Simulation summary

polar orthorhombic hafnia (No. 29), Zr–Zr defect pair (ZrHf–ZrHf) by DFT-HSE06 (remark: shallow levels aren't counted) -> highest stable charge 0 e, lowest stable charge -1 e
α-aluminum oxide, Cl–N defect pair (ClO–NO) by DFT-HSE06 (remark: Cl_O–N_O(+4) may not be converged; the host may rearrange around Cl_O–N_O(+4); shallow levels aren't counted) -> highest stable charge 4 e
4H-silicon carbide, Ga substitutional on Si (GaSi) by DFT-HSE06 (remark: shallow levels aren't counted) -> highest stable charge 0 e, lowest stable charge -1 e
wurtzite AlN (P63mc), Be on Al's site next to Ge on Al's site by DFT-HSE06 (remark: shallow levels aren't counted) -> highest stable charge 1 e, lowest stable charge -2 e
monoclinic gallium(III) oxide, C–Ti defect pair (CO–TiGa) by DFT-HSE06 (remark: C_O–Ti_Ga(+6) has rearranged away from the named sites; C_O–Ti_Ga(+6) may not be converged; the host may rearrange around C_O–Ti_Ga(+6); shallow levels aren't counted) -> highest stable charge 6 e
HZO (No. 7), Sc–Y defect pair (ScHf–YHf), ordered alloy structure by DFT-HSE06 (remark: the host may rearrange around Sc_Hf–Y_Hf(+2); shallow levels aren't counted) -> highest stable charge 2 e
carbon (No. 227), Al–C defect pair (Al_C–Cᵢ) by DFT-HSE06 (remark: Al_C–C_i(+3) has rearranged away from the named sites; Al_C–C_i(+3) may not be converged; shallow levels aren't counted) -> highest stable charge 3 e
monoclinic zirconium dioxide (No. 14), Al–Si defect pair (AlZr–SiZr) by DFT-HSE06 (remark: the host may rearrange around Al_Zr–Si_Zr(+2); shallow levels aren't counted) -> highest stable charge 2 e